Simulation summary

## Sc2TaNbGe2 (P-4m2), (001) surface, 7.4 Å film
hybrid DFT (HSE06) results
theoretical band gap: 0.00 eV

## Fe13Co2Pt (P4/mmm, tetragonal), Ni incorporated on the Fe sublattice (site 4 of 4), 3.85% Ni doping
DFT (r2SCAN) results
density of states within about 0.4 eV of the Fermi level: 0.472 states/eV per atom
spin polarisation near the Fermi level: -44.25 %
net spin moment of the cell: 78.73 μB
largest spin moment on one atom: 3.002 μB